Calculated properties

HSE06-D3(BJ)//r2SCAN+rVV10 gives the reaction Al* + F* + HCOOH(g) → Al(HCOO)* + HF(g) at a top Al atom (originally bonded to 3 N and 3 F) on AlN(0001), with three F for every four top Al atoms (1.33 nm² cell) (remark: not checked against measurements; the polar slab has an unscreened field) a ΔE_uptake of the ligand of -1.69 eV.